DFT results

At the r2SCAN on HSE06 geometries level, Fe at the Ti position (FeTi) in anatase (TiO2) (charge -1, spin 5/2, about D2d symmetry, nucleus: Ti with 6 O at 1.90 to 2.00 Å, 3.03 Å from the atom with the most spin, mean of 4 alike) (remark: hardly checked against measurements for such a metal; in a test radical the isotropic part was over 25% off the all-electron value) shows a ⁴⁷Ti isotropic hyperfine coupling constant of -0.37 MHz and an A_dip(⁴⁷Ti) (A∥ = A_iso + 2A_dip) of -0.17 MHz.